Calculations on Br6NpU (C2/m) with HSE06 hybrid DFT yield a calculated E_g^dir of 2.49 eV.
Calculations on Ba3Hf2O9Pb (P-3m1) with HSE06 hybrid DFT yield a calculated E_g^dir of 4.70 eV, a calculated band gap with SOC of 4.48 eV and a calculated lowest direct energy gap with spin–orbit effects of 4.73 eV.
Calculations on Rb2(H3PO4)(SeO4) (Pc) with r2SCAN meta-GGA yield a calculated E_g^dir of 5.22 eV.
With HSE06 hybrid DFT, we obtain for BaS4Sb2 (P2_1/c) a calculated E_g^dir of 2.31 eV and a calculated band gap with SOC of 2.13 eV.
Calculations on O8Pa2Te (C2/m) with HSE06 hybrid DFT yield a calculated E_g^dir of 4.09 eV, a calculated band gap with SOC of 3.73 eV and a calculated lowest direct energy gap with spin–orbit effects of 4.06 eV.
With HSE06 hybrid DFT, we obtain for Pm2PrRb3S6 (C2/m) (remark: 4f levels left out) a calculated E_g^dir of 3.43 eV.
Calculations on KLiSe3U (Cmcm) with HSE06 hybrid DFT yield a calculated E_g^dir of 2.38 eV.
Calculations on PaWO4 (I-4m2) with HSE06 hybrid DFT yield a calculated E_g^dir of 1.91 eV.